Computed values

Compound, Space group, Case, Functional, Remark, Surface energy [J/m²]
pentafluorophenylsilver (AgC6F5), "Cmcm, #63", (110) slab, r2SCAN+rVV10, -, 0.17
SrCu7P8N16, I-4, (001) surface, DFT-r2SCAN, -, 0.17
orthorhombic RhDyO3, -, (011) slab, DFT-r2SCAN, may be polar, 2.15
Ni8LaSrB2, "P6/mmm, #191", "(10-10) slab, spin-unpolarized", DFT-PBEsol, -, 1.87
Ta2TiN, "P4/nmm, #129", (001) slab, DFT-r2SCAN, -, 2.17
Ga3Cu2Y, "C2/m, #12", (11-3) slab, r2SCAN+rVV10, -, 1.33
IrSn11Ba4O16, "P1, #1", (01-1) slab, DFT-r2SCAN, -, 0.40
GaNaTe2, "I4/mcm, #140", (301) slab, r2SCAN+rVV10, -, 0.37
Zr2Te, Pnma, (201) surface, DFT-r2SCAN, -, 1.20
CdPr2Si2, "P4/mbm, #127", (221) slab, DFT-r2SCAN, -, 1.15
Al47CrSc16, "I4/mmm, #139", (001) slab, DFT-r2SCAN, -, 1.48
Ba4MgC4N8F2, "P21/c, #14", (111) slab, DFT-r2SCAN, -, 0.64
Bi2Au2Ca3, "Immm, #71", (110) slab, r2SCAN+rVV10, -, 0.58
Sn2Cu2Sr, "C2/m, #12", (100) slab, DFT-r2SCAN, -, 0.80
SnInCuS4, "Imma, #74", (103) slab, DFT-r2SCAN, -, 0.53
rock-salt ScSe, Fm-3m, (001) surface, DFT-r2SCAN, -, 0.44
V2B3, "Cmcm, #63", (131) slab, DFT-r2SCAN, -, 2.82
Sc7In8AlSe16, C2/m, (001) surface, DFT-r2SCAN, -, 0.09
Ca7Sc16VSe32, C2/m, (001) surface, DFT-r2SCAN, may be polar, 0.58
alpha-cristobalite gallium phosphate, -, (110) slab, DFT-r2SCAN, -, 1.00
Li2ZrO3, C2/m, (001) surface, DFT-r2SCAN, -, 0.67
B1 neodymium antimonide, -, (100) slab, DFT-r2SCAN, -, 0.58
antiperovskite InY3C, -, (310) slab, r2SCAN+rVV10, -, 1.68
Ta3LaO9, "Cmcm, #63", (100) slab, r2SCAN+rVV10, -, 0.86
Mg13In3, Amm2, (111) surface, DFT-r2SCAN, -, 0.63
Ni2Lu7Te2, "Imm2, #44", (010) slab, DFT-r2SCAN, -, 0.92
WSi8As7S8, "P1, #1", (01-1) slab, r2SCAN+rVV10, -, 0.20
Nb3Sb2Te5, "P42/mnm, #136", (112) slab, DFT-r2SCAN, -, 0.87
Pb4Hf3TiO12, Pm, (031) surface, DFT-r2SCAN, -, 1.02
Zn2Si2SbAs3, C2, (11-1) surface, r2SCAN+rVV10, -, 0.84
Mg3Ca4, "R-3, #148", (3-2-12) slab, DFT-r2SCAN, -, 0.59
Au3Ho, "Pmmn, #59", (100) slab, DFT-r2SCAN, -, 1.06